* amorphous InGaZnO₄ (a-InGaZnO₄), Ga atom (bonded to 4 O; 3.96 Å from the defect) at interstitial H (charge +1; as a hydroxyl; nearest metals In at 2.4 Å, Zn at 2.5 Å, Zn at 2.6 Å, In at 2.6 Å and Ga at 2.7 Å): r2SCAN (remark: not checked against measurements; a learned potential made the glass; without the cell's charged background, about 0.2 eV higher per unit of positive charge; with the core hole its sign may differ) Ga 1s binding energy shift in the initial-state approximation, relative to the Ga mean in the pristine film -0.08 eV, initial-state Ga 1s core-level shift (CLS) from the same atom's binding energy in the pristine structure 0.06 eV